First-principles data

PBEsol on r2SCAN geometries gives Cl on O's site (2.0 Å into the amorphous SiO2 from the electrode's outer plane; nearest its centre are Cl at 0.0 Å, Mo at 2.4 Å and Mo at 2.6 Å) in a stack of Mo(110)/amorphous SiO2/Mo(110) with an excess of 1.8 O atoms nm⁻² (remark: atoms' shifts narrowly missed their lab check; one small model of the interface; the stack has a lower, rebuilt form; includes a wider rearrangement of the stack; atoms move off their sites) a defect-induced Si 2p BE shift in the initial-state approximation (one atom, 3.8 Å from the defect center) of 0.01 eV and a defect-induced Mo 3d BE shift in the initial-state approximation (one atom, 3.9 Å from the defect center) of 0.01 eV.

PBEsol gives a rutile-based superlattice of TiO2 and ZrO2 layered parallel to the (110) plane ((m, n) = (3, 1) cation planes, stress σ = 0, SG Pm) (remark: not checked against measurements; the rutile cell can't hold a distortion that may lower it; functionals give different space groups) a lowest optical phonon frequency at q = 0 (48-atom cell, no non-analytic correction) of 31 1/cm and a highest long-wavelength optical phonon frequency (48-atom cell, no longitudinal-transverse splitting) of 850 1/cm.

ωB97M-V//ωB97X-D3(BJ) gives gaseous CH3CH2CH2CHNH2 (remark: not checked against measurements; the ion is at best metastable) an electron affinity E(optimized neutral) − E(optimized anion) of -0.33 eV.

PBEsol ΔSCF on HSE06 geometries predicts that an N atom (bonded to 1 Al at 1.90 Å and 3 Ga at 1.92 to 1.99 Å; 2.3 Å from the defect's centre; 6.2 Å into the Al0.25Ga0.75N from the interface at the Ga face (0001) of GaN) at interstitial H (charge -1; 4.8 Å into the Al0.25Ga0.75N from the interface at the Ga face (0001) of GaN) in a stack of Al0.25Ga0.75N/GaN(0001) with the Al0.25Ga0.75N coherently strained to the substrate (remark: atoms' shifts narrowly missed their lab check; one small model of the interface; the alloy is an ordered stand-in) has a N 1s core-level shift relative to the same atom in the defect-free structure of -0.53 eV, a N 1s chemical shift due to initial-state effects, relative to the same atom in the defect-free system of -0.48 eV and a contribution of final-state screening to the nitrogen 1s XPS shift compared with the same atom without the defect of -0.05 eV.